Simulation summary

crystal, space group, case, functional, remark, result
YbPO4, I41/amd, -, r²SCAN, -, n(O 2p) per atom summed over filled states 5.0; band center ε_2p − E_VBM of occupied O states -2.85 eV
trigonal Ti3TeCl7, No. 156, -, HSE06, -, calculated min. direct gap 2.36 eV; calculated band gap with SOC 2.20 eV
orthorhombic La2Fe5Si4, No. 69, -, r2SCAN+SOC, -, La orbital moment for magnetization along the a axis -0.001 Bohr magnetons; orbital moment per La atom (M ∥ c) 0.003 Bohr magnetons
tetragonal Ba2AuZn7, No. 115, -, r²SCAN, -, magnitude of C_Q(Au) 230 MHz; max. NQR freq. (Au) 115 MHz
Zn3(AsO4)2·4H2O, P-1, at 300 K, r²SCAN, -, % of heat-carrying phonon scattering from 4ph processes 9; off-diagonal contribution to lattice thermal conductivity in percent 12
monoclinic Sr8CuAu2, No. 12, -, r²SCAN, -, zz component of the Au electric-field-gradient tensor in its principal axis system -10.3 ×10²¹ V/m²; η_Q(Au) 0.25
Al7BN8, Cm, interstitial N, r2SCAN with HSE06 band edges, further charges may be stable, transition level ε(+3/+2) measured from the VBM 0.74 eV
InAs, -, point defect Bi_In, HSE06, further charges may be stable, transition level ε(+2/+1) measured from the VBM 0.16 eV; transition level ε(+2/+1) measured down from the CBM 0.27 eV
orthorhombic CaRhIn4, No. 51, holes, HSE06+SOC, -, 900 K Seebeck coefficient when doped to 1e+18 carriers per cubic centimeter 4 μV K⁻¹; 900 K Seebeck coefficient when doped to 1e+19 carriers per cubic centimeter 4 μV K⁻¹; 900 K Seebeck coefficient when doped to 1e+20 carriers per cubic centimeter 4 μV K⁻¹; 900 K Seebeck coefficient when doped to 1e+21 carriers per cubic centimeter 4 μV K⁻¹
tetragonal Sr2CuGaO3S, No. 129, "point defect Mg_Ga, growth conditions most conducive to defect formation", r2SCAN with HSE06 band edges, -, E_form at the VBM (q = 0) 0.63 eV; E_form at the VBM (q = -1) 0.73 eV
orthorhombic VO2F, No. 62, -, r2SCAN+rVV10, -, rms displacement of V along the a axis at 298 K 0.085 Å; r.m.s. amplitude of vibration of vanadium parallel to the b axis at 298 K 0.067 Å; V c-axis RMS displacement at 298 K 0.098 Å; rms displacement of O along the a axis at 298 K 0.108 Å; r.m.s. amplitude of vibration of oxygen parallel to the b axis at 298 K 0.092 Å; O c-axis RMS displacement at 298 K 0.110 Å
orthorhombic CdSO4, No. 63, 300 K, r²SCAN, -, a-axis lattice thermal conductivity 3.7 W m⁻¹ K⁻¹; phonon thermal conductivity along b 1.6 W m⁻¹ K⁻¹; κ_ph ∥ c 2.6 W m⁻¹ K⁻¹
orthorhombic Ag3(PF6)F2, No. 21, -, r2SCAN+SOC, "The holes are so heavy that they may hop rather than move in bands, which the calculation assumes", undoped thermopower S at 900 K with relaxation time inversely proportional to the DOS -1004 μV K⁻¹
monoclinic LaSe2, No. 14, -, HSE06+SOC, -, intrinsic carrier concentration at 300 K 5.1e+13 per cm³
Hg0.125Zn0.875S0.5Te0.5–ZnS0.6875Te0.3125 heterointerface (substrate: ZnSe(001)), -, -, HSE06+SOC, the hole barrier from the first layer into the second missed its lab check, conduction-band edge of ZnS0.6875Te0.3125 above that of Hg0.125Zn0.875S0.5Te0.5 0.262 eV
orthorhombic Rb2LiVO4, No. 36, 300 K, r²SCAN, -, a-axis lattice thermal conductivity 1.2 W m⁻¹ K⁻¹; phonon thermal conductivity along b 0.72 W m⁻¹ K⁻¹; κ_ph ∥ c 0.97 W m⁻¹ K⁻¹
orthorhombic La2Mg4RuIr, No. 38, Mössbauer signal from 193Ir nuclei, r²SCAN, -, quadrupole splitting (QS) at the Ir site 4.64 mm/s; zz component of the Ir electric-field-gradient tensor in its principal axis system 29.5 ×10²¹ V/m²; η_Q(Ir) 0.36
MgAu2Bi, P4/mmm, 197Au Mössbauer spectrum, r²SCAN, -, quadrupole splitting (QS) at the Au site -1.44 mm/s; zz component of the Au electric-field-gradient tensor in its principal axis system -13.6 ×10²¹ V/m²; η_Q(Au) 0.00
tetragonal SrWO4, No. 125, "point defect Sr_i, growth conditions most conducive to defect formation", r2SCAN with HSE06 band edges, further charges may be stable, E_form at the VBM (q = +1) -0.29 eV
Ba2SrO3, Immm, "La on Ba's site, in the growth that favours it most", r2SCAN with HSE06 band edges, further charges may be stable, E_form at the VBM (q = +1) -3.28 eV; E_form at the VBM (q = 0) 0.26 eV
Na4AlV3O8, C2/m, -, r2SCAN+SOC, -, magnetocrystalline anisotropy coefficient 0.12 MJ/m³; magnetocrystalline anisotropy energy 0.041 meV per magnetic atom
orthorhombic FeRh2Pt5, No. 69, -, r2SCAN+SOC, -, magnetocrystalline anisotropy coefficient 0.98 MJ/m³; magnetocrystalline anisotropy energy 0.72 meV per magnetic atom; μ₀H_a 3.4 T; κ (magnetic hardness) 1.55; upper bound on (BH)_max 103 kJ/m³
monoclinic C15H10CdO6, No. 13, "point defect Cl_O, Wyckoff position 2e at (0, 0.51, 0.25), chemical potentials fixed by the host's decomposition products", r2SCAN+rVV10 with HSE06 band edges, further charges may be stable, E_form at the VBM (q = +1) -0.16 eV
AgAlSeS, Cc, -, r²SCAN, -, rms displacement of Se along the a axis at 298 K 0.110 Å; r.m.s. amplitude of vibration of selenium parallel to the b axis at 298 K 0.110 Å; Se c-axis RMS displacement at 298 K 0.131 Å; rms displacement of S along the a axis at 298 K 0.111 Å; r.m.s. amplitude of vibration of sulfur parallel to the b axis at 298 K 0.111 Å; S c-axis RMS displacement at 298 K 0.102 Å
orthorhombic BaPdScS3, No. 63, -, r²SCAN, -, modulus of rigidity 28.3 GPa; universal anisotropy index A^U 0.59
tetragonal Y5InSi2, No. 140, -, r²SCAN, -, closest Y–Si contact distance 2.91 Å; closest Y–In contact distance 3.30 Å
tetragonal Rh2WO6, No. 136, -, r2SCAN+SOC, "The undoped crystal's own electrons and holes change the coefficient by 10 μV/K or more up to 10²⁰ per cm³ at 300 K, up to 10²¹ at 600 K and up to 10²¹ at 900 K, and the second set's often at heavier doping and lower temperature too. Those values, of which some even have their sign reversed, hang on the gap, and on giving electrons and holes the same relaxation time. r2SCAN usually makes a gap too narrow. HSE06 gives these bands a gap of 1.21 eV", intrinsic S_cc(600 K) 3 μV K⁻¹
monoclinic Bi6HfO8(PO4)2, No. 5, "point defect Nb_Hf, growth conditions most conducive to defect formation", r2SCAN with HSE06 band edges, further charges may be stable, E_form at the VBM (q = +1) -2.53 eV; E_form at the VBM (q = 0) 0.95 eV; E_form at the VBM (q = -1) 4.97 eV; E_form at the VBM (q = -2) 9.03 eV; E_form at the VBM (q = -3) 12.94 eV
dimolybdenum carbide (010) (Pbcn)/silicon disulfide (010) (Ibam), -, -, r2SCAN+rVV10, this method failed a lab check: work of separation, work of interfacial separation 1.42 J/m2
monoclinic (O2)RhF5, No. 12, -, r2SCAN+rVV10, -, spin polarization P at the Fermi energy -98 %
szomolnokite (FeSO4·H2O), C2/c, at 300 K, r2SCAN+U, -, intragrain lattice thermal conductivity along a for a grain size of 100 nm 3.5 W m⁻¹ K⁻¹; lattice contribution to the thermal conductivity along b within one grain of size 100 nm 2.7 W m⁻¹ K⁻¹; lattice thermal conductivity along the c axis within a single 100 nm grain 2.7 W m⁻¹ K⁻¹
tetragonal RaFeCm2S5, No. 108, -, r²SCAN, -, calculated band gap E_g 0.47 eV